Calculated properties

With r²SCAN, we obtain for Sc₂O₂Se [#194] an electron density of states mass of 1.3 m_e, an effective density of conduction states at 300 K of 3.6e+19 per cm³, a distance to the next conduction band of 0.22 eV, a hole mass of 0.77 m_e, a hole density of states mass of 1.6 m_e and an effective density of valence states at 300 K of 5.1e+19 per cm³.